DFT results

Formula, System, Theory, Remark, Result
F dopant at the O site of amorphous In-Ga-O with cation ratio In:Ga = 1:2, "O site, d(O–Ga) = 1.88, 1.94, 2.03, 2.07 Å in the pristine structure", r2SCAN, a learned potential made the glass; not checked against measurements; one site in one model, "reaction energy of filling the O vacancy (negative if favourable) (from ½F2, charge 0 when empty and +1 when filled, Fermi level at the conduction band minimum) -4.32 eV; reaction energy of filling the O vacancy (negative if favourable) (from ½F2, charge +2 when empty and +1 when filled, Fermi level at the conduction band minimum) -4.37 eV"
scission of surface-bound SiHCH₃ into surface-bound CH₃ and SiH on Ni(111), -, harmonic transition-state theory on rev-vdW-DF2, this method missed its lab check on barriers, "log10 of the forward rate constant in s⁻¹ (200 °C) 1.6; log10 of the forward rate constant in s⁻¹ (300 °C) 3.5; log10 of the forward rate constant in s⁻¹ (400 °C) 4.8; log10 of the backward rate constant in s⁻¹ (300 °C, per site at unit coverages) 7.6"
gas-phase reaction ScCl3(NH3) → ScCl3 + NH3, -, ωB97M-V//PBE0-D3(BJ), not checked against measurements, bond dissociation enthalpy at 298 K 152.0 kJ/mol; Gibbs energy of reaction at 298 K and 1 bar 113 kJ/mol; Gibbs energy of reaction at 500 K and 1 bar 85 kJ/mol; Gibbs energy of reaction at 700 K and 1 bar 58 kJ/mol
Ir(111) surface with a 1/4 ML (2×2) oxygen overlayer in fcc hollow sites, "surface O atom (bonded to 3 Ir, and to Al of the adsorbate; 0.1 Å above the adsorbate-free surface's top heavy atom) beside intact adsorbed AlMe2Cl, surface coverage 0.98 nm⁻²", r²SCAN on r²SCAN+rVV10 geometries, "at best metastable, as a reacted form is lower", "Bader charge of O (ground state) -1.13 e; Bader charge of O (with the core hole, counting its charge) -0.80 e"
surface obtained by adsorbing 2.5 HCl per nm² on bare a-HfO₂, "reaction HCl(g) → HCl(surface, split or whole), 1.20 nm² supercell", HSE06//r²SCAN+rVV10, "not checked against measurements; a rebuilt layer, which a real surface needn't reach; one patch of a glass that a learned potential made", mean reaction energy (from zero up to this coverage) -1.76 eV; mean reaction energy (from 0.8 per nm² up to this coverage) -1.41 eV
amorphous In-Ga-Zn oxide (In:Ga:Zn = 2:2:1), "98 O atoms, defect-free, quenched sample 5", r2SCAN, not checked against measurements; a learned potential made the glass, standard deviation over atoms of the initial-state O 1s shift 0.39 eV; lowest initial-state O 1s binding-energy shift (relative to their mean) -0.89 eV; highest initial-state O 1s binding-energy shift (relative to their mean) 0.89 eV
unimolecular decomposition of AsOI₂(g) to AsI₂(g) and O(g), -, ωB97M-V//ωB97X-D3(BJ), not checked against measurements, bond dissociation energy at 0 K 3.35 eV
"Si(110), with one H on each top Si atom versus amorphous SiO2 with 4.1 OH per nm²", "initial uptake of PCl3 with no inhibitor, precursor at 10 Pa", transition-state theory on rev-vdW-DF2//r²SCAN+rVV10 (no better than guessing on published processes), "this method missed its lab check on sticking probabilities; first steps on ideal surfaces, not a film's selectivity; one patch of a glass that a learned potential made; the slab has a lower form; this approach missed its lab check on selectivity", log10 of the uptake rate on H-terminated Si(110) over that on SiO2 (400 °C) -5.0; log10 of the uptake rate on H-terminated Si(110) over that on SiO2 (500 °C) -4.3; log10 of the uptake rate on H-terminated Si(110) over that on SiO2 (600 °C) -3.7